DFT results

Crystal, Symmetry, System, Method, Remark, Result
InGaZnO4 in the amorphous phase, -, "O atom (bonded to 1 In, 1 Ga and 1 Zn; 3.72 Å from the defect) at interstitial H (charge -1; as H on metal; nearest metals Zn at 1.6 Å, Ga at 1.7 Å, Zn at 3.0 Å, Zn at 3.2 Å and Ga at 3.3 Å)", r2SCAN, "not checked against measurements; a learned potential made the glass; usually not the lowest form at this charge; without the cell's charged background, about 0.2 eV higher per unit of positive charge; with the core hole its sign may differ", initial-state O 1s binding-energy shift (relative to its element's mean in the defect-free film) -0.17 eV; initial-state O 1s binding-energy shift (relative to the same atom without the defect) 0.01 eV
an isolated pair of neutral Se and Y atoms, -, "lowest electronic state found, head-on collision, by centre-of-mass energy", scalar-relativistic MP2, not checked against measurements, distance of closest approach (at 1 eV) 1.842 Å; distance of closest approach (at 3 eV) 1.782 Å; distance of closest approach (at 10 eV) 1.640 Å; distance of closest approach (at 30 eV) 1.423 Å; distance of closest approach (at 100 eV) 1.129 Å; distance of closest approach (at 300 eV) 0.863 Å
N2H4 on Cp-precovered Mo(110) (2.3 Cp/nm²), -, surface cell area 1.75 nm², optB88-vdW//rev-vdW-DF2, the same calculation in rev-vdW-DF2 missed its lab check on clean surfaces, adsorption energy (negative if bound) -1.27 eV
InP, -, "substitutional Ga on the In site, charge q = 0, n_def = 1×10²⁰ cm⁻³", HSE06 (partly with r2SCAN force constants) + T-matrix and Boltzmann transport, the same calculation in r2SCAN missed its lab check, lattice thermal conductivity at 300 K (with only the defect's mass change) 51.4 W/(m K); lattice thermal conductivity at 300 K (with only the defect's force-constant change) 58.8 W/(m K)
amorphous HfO2 with 6.7 OH per nm², -, "reaction [C5H9O2]* + Hf(NMe2)4 → NMe2* + [C5H9O2]Hf(NMe2)3* (Hf(NMe2)4 = tetrakis(dimethylamido)hafnium) at a full inhibitor layer of pivalic acid (bound by tBuCOOH + OH* → C5H9O2* + H2O; 3.3 per nm²), 1.19 nm² cell", ωB97M-V//r2SCAN+rVV10, not checked against measurements; a higher saddle may lie on the way; an unconfirmed saddle; one patch of a glass that a learned potential made, transition-state energy (relative to the separated reactants) 0.95 eV; activation barrier (from the adsorbed state) 1.67 eV
clean beta-phase Mo2N(001) substrate after WF6 adsorption, -, "non-dissociative adsorption, θ = 0.69 nm⁻²", r2SCAN+rVV10, "the surface is metastable, as it has a lower form", net Bader charge on the adsorbate -1.37 e; work function change on adsorption 1.11 eV
alpha-quartz O2Si, "P3_221, #154", "substitutional Au on the Si site, charge -1, atom: Si with 4 O at 1.60 to 1.63 Å, 3.1 Å from the defect", r2SCAN, -, Bader charge of Si (ground state) 3.21 e; change in the Bader charge of Si (from the perfect crystal) -0.02 e
amorphous indium gallium zinc oxide with an atomic ratio of In:Ga:Zn = 1:3:2, -, "Ga atom (bonded to 4 O at 1.83 to 1.90 Å) (the higher in coupling of 2 such), undefected host, quenched structure no. 1", r2SCAN with semicore states, such values missed their lab check; a learned potential made the glass, quadrupole coupling C_Q of ⁷¹Ga 15.7 MHz
diamond cubic Si, Fd-3m, "Zn on Si's site next to Zn on Si's site, charge -1, spin 1/2, about C2h symmetry, nucleus: Si with 4 Si at 2.33 to 2.36 Å, 2.33 Å from the atom with the most spin, mean of 4 alike", r2SCAN on HSE06 geometries, probably depends on the cell's size, net spin on the atom (in its Voronoi cell) 0.004 electrons
gaseous Rh(acac)3, -, name: tris(acetylacetonato)rhodium, binary-encounter-Bethe (BEB) theory on Hartree-Fock orbitals with an ωB97M-V threshold, not checked against measurements; Hartree-Fock's electronic state may differ from DFT's, peak total electron-impact ionization cross section 46.4 Å²; electron energy at the peak of the ionization cross section 84 eV
gas-phase reaction SiMe3(CF3) → SiMe2(CF3) + Me, -, -, a collision-limit estimate on PBE0-D3(BJ), not checked against measurements, log10 of an upper bound on the high-pressure rate constant in s⁻¹ (200 °C) -22.7; log10 of an upper bound on the high-pressure rate constant in s⁻¹ (300 °C) -15.4; log10 of an upper bound on the high-pressure rate constant in s⁻¹ (400 °C) -10.3
"MeCHO adsorbed on Si0.5Ge0.5(100)-(2×1), with one H on each dimer atom", -, "coverage 0.82 per nm², reacted: C2H5O (with H from the surface, on Si)", r2SCAN+rVV10, not checked against measurements; one random arrangement of the alloy; other products may be lower, reactive adsorption energy from the gas (negative if exothermic) -1.87 eV
amorphous indium gallium zinc oxide with an atomic ratio of In:Ga:Zn = 3:1:2, -, "In atom (bonded to 6 O; 3.87 Å from the defect) at interstitial H (charge -1; as H on metal; nearest metals Ga at 1.7 Å, In at 1.9 Å, Zn at 2.2 Å, Ga at 3.0 Å and In at 3.4 Å)", r2SCAN, "not checked against measurements; a learned potential made the glass; the structure isn't a minimum in HSE06; usually not the lowest form at this charge; without the cell's charged background, about 0.2 eV higher per unit of positive charge; with the core hole its sign may differ", initial-state In 1s binding-energy shift (relative to its element's mean in the defect-free film) -0.07 eV; initial-state In 1s binding-energy shift (relative to the same atom without the defect) 0.03 eV
reaction Ru(Me-amd)(CO)2* → Ru(Me-amd)(CO)* + CO* on Ru(0001), -, "Me-amd: N,N'-dimethylacetamidinate", harmonic transition-state theory on r2SCAN+rVV10//rev-vdW-DF2, the same calculation in rev-vdW-DF2 missed its lab check on barriers, "log10 of the forward rate constant in s⁻¹ (200 °C) 8.0; log10 of the forward rate constant in s⁻¹ (300 °C) 9.0; log10 of the forward rate constant in s⁻¹ (400 °C) 9.6; log10 of the backward rate constant in s⁻¹ (300 °C, per site at unit coverages) 7.0"